First-principles data

AlZn2Rh3 [Cmmm] was studied in PET-OMAD-S (machine-learned potential), where its E_f equals -0.67 eV/atom.
MoGeO2 [R-3m] was studied in hybrid DFT (HSE06) (remark: doubtful: it includes the strain energy of another functional's geometry), where its E_f equals -1.11 eV/atom.
Within hybrid DFT (HSE06), Mo3V2Nb4 [P-3m1] (remark: doubtful: it includes the strain energy of another functional's geometry) is found to have an E_f of -0.05 eV/atom.
Ti2TaNbCo4Al4 [Cm] was studied in DFT (r2SCAN), where its E_f equals -0.28 eV/atom.
Ca2Zn2SiGe [P-6m2] was studied in hybrid DFT (HSE06) (remark: doubtful: it includes the strain energy of another functional's geometry), where its E_f equals -0.51 eV/atom.
Within hybrid DFT (HSE06), LaHS2 [P2_1/m] (remark: doubtful: it includes the strain energy of another functional's geometry) is found to have an E_f of -1.59 eV/atom.
Within DFT-PBEsol, LaNbO4 [Cmc21] is found to have an E_f of -3.24 eV/atom.
Within r2SCAN+SOC, Hf4Bi7Sb [I-42m] is found to have an E_f of -0.08 eV/atom.
Within DFT-PBEsol, ordered Zn0.375Cd0.625Te [P1] is found to have an E_f of -0.26 eV/atom.
Within MACE-MPA-0 (machine-learned potential), SnNbTi2 [Cmcm] is found to have an E_f of -0.32 eV/atom.
TiTaSb [I4/mmm] was studied in PET-OMat-S (machine-learned potential), where its E_f equals -0.30 eV/atom.
Within DFT (r2SCAN), NiScMg [P4/mmm] is found to have an E_f of -0.23 eV/atom.
Cu2NiRh [R-3m] was studied in PET-OMat-S (machine-learned potential), where its E_f equals 0.07 eV/atom.
Within PET-MAD-S 1.6 (machine-learned potential), CaYAgS3 [P21/m] is found to have an E_f of -1.82 eV/atom.
Within MACE-MPA-0 (machine-learned potential), Ni7Pt4Fe [P-1] is found to have an E_f of -0.10 eV/atom.
Within DFT (r2SCAN), Fe2MnTi3 [P4/mmm] (remark: doubtful: it includes the strain energy of another functional's geometry) is found to have an E_f of -0.19 eV/atom.